DFT results

r²SCAN+rVV10 run on Ba2CaCu2Si2 in R-3m, without spin polarization finished: mean atomic volume = 28.4 Å³ per atom
r²SCAN+rVV10 run on Ta14W2Bi in I4/mmm, without spin polarization finished: mean atomic volume = 17.9 Å³ per atom
DFT-r2SCAN run on Zr3TiIn4Si6Te2 in Amm2 finished: mean atomic volume = 20.7 Å³ per atom
DFT-r2SCAN run on Cu2ZnSiTe4 in Pmn21 finished: mean atomic volume = 26.6 Å³ per atom
r²SCAN+rVV10 run on Sr3Pt2Sb2Cl2 in R-3m finished: mean atomic volume = 27.4 Å³ per atom
DFT-HSE06 run on CaFe2O4-type BaLa2O4 finished: mean atomic volume = 17.9 Å³ per atom
DFT-r2SCAN run on ThAgPO in R-3m finished: mean atomic volume = 18.6 Å³ per atom
DFT-r2SCAN run on Mn2Co8Ir10B in R3m finished: mean atomic volume = 12.8 Å³ per atom